Computed values

Crystal  Symmetry  Case  Theory  Mean distance to the nearest neighbour [Å]  Distance between the film's outermost nuclei [Å]  Shortest distance between two atoms [Å]
Zn2EuPAs  P3m1  (11-20) surface, t_film = 6.1 Å  DFT-PBEsol  2.502  4.487  2.358
Mo2NbCN2  P3m1  (11-20) surface, t_film = 5.8 Å  DFT-PBE  2.074  4.329  2.006